Q: What does r²SCAN+rVV10 give for Ni2FeTe6 (space group C2/m)?
A: The theoretical energy gap is 0.00 eV.

Task: estimate the r2SCAN result for Ac2AsH2Cl (space group P-3m1).
Answer: electric field gradient V$_{zz}$ at Ac 26.5 ×10²¹ V/m², actinium electric field gradient (EFG) asymmetry parameter 0.00, electric field gradient V$_{zz}$ at As -0.24 ×10²¹ V/m², arsenic electric field gradient (EFG) asymmetry parameter 0.00, unsigned quadrupole coupling constant (QCC) of As 1.81 MHz and maximum arsenic nuclear quadrupole resonance (NQR) frequency 0.906 MHz

Q: What does r2SCAN give for Bi$_{2}$CdO$_{6}$Tc (space group #146)?
A: The effective mass of conduction electrons within the a–b plane is 0.88 m_0 and the m$_{e}$* along c is 0.63 m_0.

Q: What does HSE06 give for Cu$_{2}$HgSeSiTe$_{3}$ (space group #8)?
A: The theoretical E$_{g}$ (direct) is 0.81 eV, the theoretical band gap with SOC is 0.56 eV and the theoretical direct band gap with SOC is 0.67 eV.

Task: estimate the r2SCAN result for Cu$_{6}$GaSn (space group #25).
Answer: volume-specific absorption cross-section σ$_{abs}$/V of a small sphere in H₂O (400–700 nm) 21 μm²/μm³ and volume-specific absorption cross-section σ$_{abs}$/V of a small sphere in H₂O (700–1350 nm) 1.6 μm²/μm³

Task: estimate the r²SCAN+U result for O$_{14}$Si$_{4}$V$_{2}$Zn$_{3}$ (space group #15).
Answer: E$_{form}$ -2.56 eV per atom

Q: What does r²SCAN+U give for CrGeMoO$_{6}$ (space group #102)?
A: The bulk modulus B is 249 GPa.

Q: What does r2SCAN give for GaIn$_{2}$Ir$_{2}$NiTi$_{3}$ (space group #38)?
A: The theoretical energy gap is 0.00 eV.

Q: What does r²SCAN+rVV10 give for Au$_{2}$Ba$_{2}$P (space group #12)?
A: The ρλ product along the least favorable axis is 104 ×10⁻¹⁶ Ω m².

Task: estimate the r²SCAN shifted to the HSE06 gap result for DyNdS$_{3}$ (space group #62).
Answer: n (E ∥ a, λ = 589 nm) 2.82, refractive index n along [010] at λ = 589 nm 2.86 and n (E ∥ c, λ = 589 nm) 2.86

Task: estimate the r²SCAN+U shifted to the HSE06 gap result for KMnGeF5 (space group C2/c).
Answer: refractive index n along [010] at λ = 589 nm 1.55, refractive index at 589 nm for light polarized at 23° to a 1.57 and 589 nm refractive index for polarization 48° off the c-axis 1.58

Q: What does HSE06 give for Rb3Sc2USe6 (space group C2/m)?
A: The theoretical E$_{g}$ (direct) is 0.96 eV.

Q: What does r2SCAN give for B$_{6}$Pt$_{12}$Sr (space group #166)?
A: The mean Bader atomic volume of strontium is 19.7 Å3, the mean Bader atomic volume of platinum is 18.4 Å3 and the mean Bader atomic volume of boron is 6.8 Å3.

Q: What does r²SCAN+rVV10 shifted to the HSE06 gap give for Nd3S2Cl5 (space group P21/c) (remark: 4f levels left out)?
A: The E$_{onset}$ (direct absorption, α = 1/μm) is 4.19 eV, the theoretical absorption onset energy minus bandgap is 0.00 eV, the E$_{onset}$ (direct absorption, α = 10/μm) is 4.50 eV, the 589 nm absorption coefficient due to k-conserving transitions is 0.00 per μm and the ideal solar conversion efficiency of a 0.5 micron thick PV cell without phonon-assisted absorption is 0.0 %.

Q: What does r2SCAN give for CaNiSn4 (space group Cmcm)?
A: The ⟨q$_{Bader}$⟩(Ca) is 1.35 e, the ⟨q$_{Bader}$⟩(Ni) is -0.51 e and the ⟨q$_{Bader}$⟩(Sn) is -0.21 e.

Task: estimate the r2SCAN result for BaGe$_{2}$IrRu (space group #119).
Answer: density of states at the Fermi energy including spin-orbit interaction 0.38 per eV per atom